{"formula": "SrPd2Au4", "sg": "I4/mmm", "case": "(100) surface, 10.4 Å film", "xc": "r2SCAN+SOC", "workfunction [eV]": 4.66}